DFT results

amorphous SiO2 with 4.1 OH per nm², O atom (in a molecule with no bond to the surface; bonded to C; one of 2 alike) of intact adsorbed CoCp(CO)2, coverage 0.69 per nm² by HSE06 ΔSCF on r²SCAN+rVV10 geometries (remark: not checked against measurements; one small patch, and a learned potential made the glass; the surface is metastable, as it has a lower form) -> core-level O 1s binding-energy shift (relative to O bonded to C in gaseous CoCp(CO)2) -0.26 eV
amorphous InGaZnO4 (cooled at 270 K/ps), O atom (neighbours Zn at 2.07 Å (which has 4 O), In at 2.12 Å (6 O), In at 2.15 Å (6 O), In at 2.17 Å (5 O)), defect-free, quenched sample 5 by HSE06 ΔSCF on r²SCAN geometries (remark: not checked against measurements; a learned potential made the glass) -> O 1s core-level shift (CLS) from the mean O binding energy in the pristine film 0.04 eV
amorphous mixed oxide of indium, gallium and zinc in the atomic proportions 3:1:2, O atom (neighbours Ga at 1.82 Å (which has 4 O), Zn at 1.93 Å (4 O), Zn at 1.97 Å (4 O); 3.84 Å from the defect) at an O vacancy holding one H (charge -1; as H on metal; the missing O was bonded to 2 In and 1 Ga; nearest metals Ga at 1.8 Å, In at 2.2 Å, In at 2.4 Å, Ga at 3.4 Å and Zn at 3.5 Å) by HSE06 ΔSCF on r²SCAN geometries (remark: not checked against measurements; a learned potential made the glass; it may ionize in a larger cell; metals trap two of the electrons, and in HSE06 such forms are almost never as stable as charge +1; without the cell's charged background, about 0.2 eV higher per unit of positive charge) -> O 1s core-level shift (CLS) from the mean O binding energy in the pristine film -0.40 eV
SiO₂ on the (110) surface of Si₀.₇₅Ge₀.₂₅ constrained in plane to the silicon lattice, O atom (bonded to 2 Si at 1.61 to 1.71 Å with an angle of 130°; 2.7 Å from the defect's centre; 1.4 Å into the amorphous SiO2 from the interface) at interstitial H (charge -1; at the interface) in a stack by PBEsol ΔSCF on HSE06 geometries (remark: atoms' shifts narrowly missed their lab check; one small model of the interface) -> O 1s core-electron binding energy shift (ΔCEBE), zeroed at the interior average of the amorphous SiO₂ film without the defect -1.69 eV, initial-state O 1s CLS vs. the mean line of the defect-free a-SiO₂ interior -0.71 eV, final-state relaxation component of the oxygen 1s photoemission shift from the average line inside the amorphous SiO₂ before the defect is introduced -0.98 eV
tetragonal TiSrO₃, La_{Sr} center, charge +1, atom: O with 2 Ti at 1.96 to 1.99 Å, 1 La at 2.58 Å and 3 Sr at 2.73 to 2.97 Å, 2.6 Å from the defect by PBEsol ΔSCF on r²SCAN geometries (remark: such values missed their lab check) -> oxygen 1s core-electron binding energy minus its value at the same site in the defect-free lattice 0.04 eV, O 1s XPS chemical shift vs. the mean of all oxygen sites in the defect-free crystal 0.04 eV
amorphous mixed oxide of indium, gallium and zinc in the atomic proportions 10:1:1, O atom (of a hydroxyl; neighbours In at 2.07 Å (which has 6 O), In at 2.26 Å (6 O); H at 0.984 Å; 0.98 Å from the defect) at interstitial H (charge +1; as a hydroxyl; nearest metals Ga at 2.4 Å, In at 2.6 Å, In at 2.9 Å, In at 3.1 Å and In at 3.3 Å) by HSE06 ΔSCF on r²SCAN geometries (remark: a learned potential made the glass; includes a lasting rearrangement of the glass; without the cell's charged background, about 0.2 eV higher per unit of positive charge) -> O 1s core-level shift (CLS) from the mean O binding energy in the pristine film 1.22 eV
monoclinic ZrO₂, Si_{Zr}-Hᵢ associate, charge -1, atom: O with 1 Si at 1.63 Å and 2 Zr at 2.12 to 2.22 Å, 1.6 Å from the defect by r²SCAN ΔSCF (remark: such values missed their lab check) -> oxygen 1s core-electron binding energy minus its value at the same site in the defect-free lattice 0.97 eV, O 1s XPS chemical shift vs. the mean of all oxygen sites in the defect-free crystal 0.74 eV, initial-state component of the oxygen 1s XPS chemical shift, referenced to the same crystallographic site in the defect-free host 0.38 eV, ΔEB(O 1s) due to final-state effects (vs. the same site in the pristine host) 0.59 eV
amorphous Ga₂O₃ (a-Ga₂O₃), O atom (neighbours Ga at 1.83 Å (which has 4 O), Ga at 1.92 Å (5 O), Ga at 1.99 Å (3 O); 3.23 Å from the defect) at an O vacancy (charge 0; the missing O was bonded to 3 Ga; nearest metals Ga at 1.6 Å, Ga at 1.6 Å, Ga at 3.0 Å, Ga at 3.1 Å and Ga at 3.8 Å) by r²SCAN ΔSCF (remark: not checked against measurements; a learned potential made the glass) -> O 1s core-level shift (CLS) from the mean O binding energy in the pristine film 0.33 eV
amorphous HfO2 between Ru(0001) electrodes, O atom (bonded to 2 Hf at 1.99 to 2.12 Å and 1 Ru at 2.30 Å; 1.9 Å into the amorphous HfO2 from the electrode's outer plane) in a stack by LAK ΔSCF on r²SCAN geometries (remark: atoms' shifts narrowly missed their lab check; one small model of the interface; the stack has a lower, rebuilt form; the shift's zero is unsure by a few tenths of an eV) -> EB − ⟨EB⟩ for O 1s (average taken in amorphous HfO₂, 3–5.5 Å from the metal) 0.05 eV
m-HfO₂(001) on a-SiO₂, O atom (bonded to 1 Si at 1.71 Å and 2 Hf at 2.08 to 2.12 Å; 2.0 Å from the defect's centre; 0.1 Å into the monoclinic HfO2 from the interface) at an O vacancy (charge -1; spin moment 1 μB; 0.2 Å into the monoclinic HfO2 from the interface) in a stack by HSE06 ΔSCF (remark: atoms' shifts narrowly missed their lab check; one small model of the interface; the mean of any spin-split line) -> ΔBE (O 1s, same atom, with defect minus without) -0.81 eV
a-Ga-Zn-O (cation ratio Ga:Zn = 1:1), O atom (neighbours Ga at 1.93 Å (which has 5 O), Zn at 2.00 Å (5 O), Zn at 2.01 Å (4 O), Zn at 2.06 Å (4 O)), defect-free quenched configuration #2 by HSE06 ΔSCF on r²SCAN geometries (remark: not checked against measurements; a learned potential made the glass) -> O 1s core-level shift (CLS) from the mean O binding energy in the pristine film -0.23 eV
amorphous In-Zn oxide (In:Zn = 1:1), O atom (neighbours Zn at 1.93 Å (which has 4 O), In at 2.08 Å (5 O), Zn at 2.12 Å (4 O), In at 2.24 Å (6 O); 2.93 Å from the defect) at an O vacancy (charge +2; the missing O was bonded to 1 In and 3 Zn; nearest metals Zn at 2.3 Å, Zn at 2.3 Å, Zn at 2.5 Å, In at 2.5 Å and Zn at 3.0 Å) by LAK ΔSCF on r²SCAN geometries (remark: not checked against measurements; a learned potential made the glass; without the cell's charged background, about 0.2 eV higher per unit of positive charge) -> O 1s core-level shift (CLS) from the mean O binding energy in the pristine film 0.14 eV